DFT results

formula & system & functional & remark & ¹⁷O quadrupole coupling C_Q (eQV_zz/h) [MHz] \\
\hline
amorphous In-Zn-O with In:Zn = 1:3 & O atom (bonded to 3 In and 1 Zn at 2.07 to 2.45 Å), pristine, quenched model 7 & r²SCAN with semicore states & such values missed their lab check; a learned potential made the glass & 4.16 \\